DFT results

Compound  Symmetry  Theory  Result
V2Rh3Ge  Cmmm  DFT (r2SCAN)  per-atom electron population of the occupied Ge(4p) states 2.8; band center ε_4p − E_F of occupied Ge states -4.80 eV
TlBaVF6  P3m1  r²SCAN+U  per-atom electron population of the occupied V(3d) states 2.9; occupied V 3d band center relative to the valence band maximum -2.35 eV; per-atom electron population of the occupied F(2p) states 5.7; occupied F 2p band center relative to the valence band maximum -4.53 eV
Y3Ir2PtSn3  P-62m  DFT (r2SCAN)  per-atom electron population of the occupied Y(4d) states 2.1; band center ε_4d − E_F of occupied Y states -2.63 eV; per-atom electron population of the occupied Ir(5d) states 8.2; band center ε_5d − E_F of occupied Ir states -2.38 eV; per-atom electron population of the occupied Pt(5d) states 9.0; band center ε_5d − E_F of occupied Pt states -3.90 eV
C11H14N2O4  P-1  r²SCAN+rVV10  per-atom electron population of the occupied C(2p) states 2.8; occupied C 2p band center relative to the valence band maximum -4.74 eV; per-atom electron population of the occupied H(1s) states 0.6; occupied H 1s band center relative to the valence band maximum -4.99 eV; per-atom electron population of the occupied O(2p) states 4.5; occupied O 2p band center relative to the valence band maximum -4.52 eV
HfVO4  P2/c  r²SCAN+U  per-atom electron population of the occupied Hf(5d) states 1.6; occupied Hf 5d band center relative to the valence band maximum -4.99 eV; per-atom electron population of the occupied V(3d) states 2.9; occupied V 3d band center relative to the valence band maximum -3.71 eV; per-atom electron population of the occupied O(2p) states 4.9; occupied O 2p band center relative to the valence band maximum -4.05 eV
C17H10N2O4  P-1  r²SCAN+rVV10  per-atom electron population of the occupied N(2p) states 3.5; occupied N 2p band center relative to the valence band maximum -5.12 eV
Y6GeC2Se3  C2/m  DFT (r2SCAN)  per-atom electron population of the occupied Y(4d) states 1.9; per-atom electron population of the occupied Ge(4s) states 1.3; band center ε_4s − E_F of occupied Ge states -7.92 eV; per-atom electron population of the occupied Ge(4p) states 3.2; band center ε_4p − E_F of occupied Ge states -1.33 eV; per-atom electron population of the occupied C(2p) states 3.4
La2PtIn  Cmcm  DFT (r2SCAN)  per-atom electron population of the occupied In(5s) states 1.3; band center ε_5s − E_F of occupied In states -5.31 eV; per-atom electron population of the occupied In(5p) states 2.0; band center ε_5p − E_F of occupied In states -1.56 eV
Lu2CCl2  R-3m  r²SCAN+rVV10  per-atom electron population of the occupied Lu(5d) states 1.9; per-atom electron population of the occupied Lu(4f) states 14; occupied Lu 4f band center relative to the valence band maximum -3.45 eV; per-atom electron population of the occupied C(2p) states 3.5; occupied C 2p band center relative to the valence band maximum -0.89 eV; per-atom electron population of the occupied Cl(3p) states 5.3
NbNi6Ga  P-6m2  DFT (r2SCAN)  per-atom electron population of the occupied Ga(4p) states 2.6; band center ε_4p − E_F of occupied Ga states -4.27 eV
KAgY2F8  Pmmm  DFT (r2SCAN)  per-atom electron population of the occupied F(2p) states 5.6; occupied F 2p band center relative to the valence band maximum -3.51 eV
C21H18O7  P1  r²SCAN+rVV10  per-atom electron population of the occupied C(2p) states 2.6; occupied C 2p band center relative to the valence band maximum -5.49 eV; per-atom electron population of the occupied H(1s) states 0.6; occupied H 1s band center relative to the valence band maximum -5.92 eV; per-atom electron population of the occupied O(2p) states 4.3; occupied O 2p band center relative to the valence band maximum -4.70 eV
turquoise (CuAl6(PO4)4(OH)8·4H2O)  -  r²SCAN+U  per-atom electron population of the occupied Cu(3d) states 9.2; occupied Cu 3d band center relative to the valence band maximum -3.20 eV; per-atom electron population of the occupied Al(3p) states 0.7; occupied Al 3p band center relative to the valence band maximum -4.88 eV; per-atom electron population of the occupied H(1s) states 0.4; occupied H 1s band center relative to the valence band maximum -6.66 eV
ScZr6Rh2  C2/m  DFT (r2SCAN)  per-atom electron population of the occupied Sc(3d) states 1.7; band center ε_3d − E_F of occupied Sc states -1.70 eV; per-atom electron population of the occupied Zr(4d) states 3.1; band center ε_4d − E_F of occupied Zr states -1.74 eV; per-atom electron population of the occupied Rh(4d) states 8.3; band center ε_4d − E_F of occupied Rh states -3.10 eV
Y2BrCl2  C2/m  r²SCAN+rVV10  per-atom electron population of the occupied Y(4d) states 1.8; occupied Y 4d band center relative to the valence band maximum -2.47 eV; per-atom electron population of the occupied Br(4p) states 5.4; occupied Br 4p band center relative to the valence band maximum -4.64 eV; per-atom electron population of the occupied Cl(3p) states 5.4; occupied Cl 3p band center relative to the valence band maximum -5.94 eV
In14SnBi  P4/mmm  DFT (r2SCAN)  per-atom electron population of the occupied Sn(5p) states 2.3; band center ε_5p − E_F of occupied Sn states -3.01 eV; per-atom electron population of the occupied Bi(6s) states 1.8; band center ε_6s − E_F of occupied Bi states -10.64 eV; per-atom electron population of the occupied Bi(6p) states 3.0; band center ε_6p − E_F of occupied Bi states -2.94 eV